AlGa2B3P6 (Cm) by PET-MAD-S 1.6+D3(BJ) (machine-learned potential) → bulk modulus K 109 GPa
wurtzite CdTe (P63mc), (11-20) surface, 11.5 Å film by HSE06@PBE → valence band maximum below the vacuum level 5.76 eV [experiment: CdTe (F-43m): ionisation energy = 5.9 eV (photoemission threshold)]
CdMnCl4, ultrathin sheet by HSE06 hybrid DFT → highest spin magnetic moment among all atomic sites 4.480 μ_B
Cu4TiS4 (I-42m), (001) surface, 20.9 Å film by PET-OMAD-S+D3(BJ) (machine-learned potential) → γ_surf 0.70 J/m^2
stishovite (SiO2) (P42/mnm), (110) surface, 15.0 Å film by non-SCC DFTB (tight binding) → γ_surf 0.66 J/m^2 [experiment: SiO2 (phase not stated): mean surface energy = 0.287 J/m²]
BaSrHfZrO6 (Pmmm) by revPBE (remark: doubtful: it includes the strain energy of another functional's geometry) → ΔH_mix relative to Ba2HfZrO6 (P4/mmm) and Sr2HfZrO6 (P4/mmm) 1.765 meV/atom
CrOCl, Fe substituting for Cr in a sheet, 1 in 8 by DFT (PBEsol) (remark: doubtful) → vacuum work function 5.71 eV
ScHf3, thin film exposing the (0001) face, about 10 Å thick, with Zr for the outermost Hf by DFT (PBE) → nearest-neighbor distance averaged over all atoms 3.009 Å, height difference Δz between the highest and lowest atoms 7.744 Å, shortest interatomic distance between a substituted site and the remainder of the film 2.984 Å